First-principles data

## NbSi6C3Ge4 (R3m)
PET-MAD-S 1.6 (machine-learned potential) results
lowest zone-center optical phonon frequency (negative if imaginary): 40.09 1/cm

## MnFeRhGe (F-43m)
PET-OMat-S (machine-learned potential) results
lowest zone-center optical phonon frequency (negative if imaginary): 196.6 1/cm

## tetragonal Ti2TaMoNi2 (P4mm, tetragonal)
HSE12s results
lowest zone-center optical phonon frequency (negative if imaginary): -65.17 1/cm

## CaPd2Sn2 (I4/mmm)
PET-OMat-S (machine-learned potential) results
lowest zone-center optical phonon frequency (negative if imaginary): -32.80 1/cm

## tetragonal Pb2SnS2Te (I4/mmm, tetragonal)
PET-MAD-S 1.6 (machine-learned potential) results
lowest zone-center optical phonon frequency (negative if imaginary): -53.70 1/cm

## triclinic Ag2C3S3 (P-1, triclinic)
PET-OMAD-S (machine-learned potential) results
lowest zone-center optical phonon frequency (negative if imaginary): 32.86 1/cm

## tetragonal Pb4SnS4Te (I4mm, tetragonal)
PET-OMAD-S (machine-learned potential) results
lowest zone-center optical phonon frequency (negative if imaginary): -67.79 1/cm

## trigonal Ba2CdZnO2S2 (P3m1, trigonal)
rVV10 results
lowest zone-center optical phonon frequency (negative if imaginary): 50.10 1/cm

## tetragonal MgWO4 (I4_1/a, tetragonal)
PET-OMat-S (machine-learned potential) results
lowest zone-center optical phonon frequency (negative if imaginary): -64.13 1/cm

## Ta7Mo (R-3m)
PET-OMat-S (machine-learned potential) results
lowest zone-center optical phonon frequency (negative if imaginary): 74.65 1/cm

## monoclinic C6H11I3N2O (P2_1/c, monoclinic)
PBEsol results
lowest zone-center optical phonon frequency (negative if imaginary): 12.08 1/cm

## tetragonal Fe4CoSn4 (I4/m, tetragonal)
MACE-MPA-0 (machine-learned potential) results
lowest zone-center optical phonon frequency (negative if imaginary): 62.33 1/cm

## BaLiBi (P63/mmc)
r2SCAN results
lowest zone-center optical phonon frequency (negative if imaginary): 55.27 1/cm

## rhombohedral Cd3Zn2Se4Te (R3m, rhombohedral)
PBEsol results
lowest zone-center optical phonon frequency (negative if imaginary): 24.09 1/cm

## CaCd2S3 (C2/m)
HSE12 results
lowest zone-center optical phonon frequency (negative if imaginary): 67.47 1/cm

## orthorhombic CsMg2Cd2As3 (Pmmm, orthorhombic)
PBEsol results
lowest zone-center optical phonon frequency (negative if imaginary): 39.51 1/cm